Task: estimate the LAK result for LaCoNb2O7Br (P4/mmm).
Answer: calculated energy band gap 0.00 eV

Task: estimate the PBEsol+SOC result for V2Co intermetallic (P-3m1, trigonal).
Answer: electronic density of states near the Fermi level (within about 0.2 eV) 1.133 states/eV per atom, maximum atom-resolved spin moment 0.785 Bohr magnetons and highest atom-resolved orbital moment m_L in absolute value 0.029 Bohr magnetons

Q: What does r2SCAN+SOC give for TaNb6 (I4/mmm)?
A: The electronic density of states near the Fermi level (within about 0.2 eV) is 1.475 states/eV per atom.

Q: What does DFT (PBEsol) give for silicon pyrophosphate (SiP2O7) (P63/m, hexagonal) (+2% biaxial strain parallel to (0001), zero out-of-plane strain)?
A: The lowest zone-center optical phonon frequency (negative if imaginary) is 89.93 1/cm, the ε_∞ (isotropic average) is 2.592, the orientationally averaged refractive index in the long-wavelength limit is 1.610 and the birefringence (n_e − n_o) is -0.001.